- Ce3Pt4 in R-3: r2SCAN meta-GGA magnetization 0.22 T, spin polarization at the Fermi level 62 %
- EuIrGeH in P4/nmm, No. 129: r2SCAN meta-GGA magnetization 1.18 T, spin polarization at the Fermi level 80 %
- RbHfH₂Cl₈ in P-1, No. 2: r²SCAN+rVV10 magnetization 0.035 T
- Sc2Ru3Al in P63/mmc: r2SCAN meta-GGA magnetization 0.23 T, spin polarization at the Fermi level 10 %
- manganese(III) arsenate (MnAsO₄) in Cc, No. 9: r²SCAN+U magnetization 0.69 T
- CsNa₂TiBr₆ in P1, No. 1: r²SCAN+U+rVV10 magnetization 0.037 T
- Tl₉NpTe₆ in I4/m, No. 87: r²SCAN+rVV10 magnetization 0.089 T
- VWO₄ in Pna2₁, No. 33: r²SCAN+U magnetization 0.55 T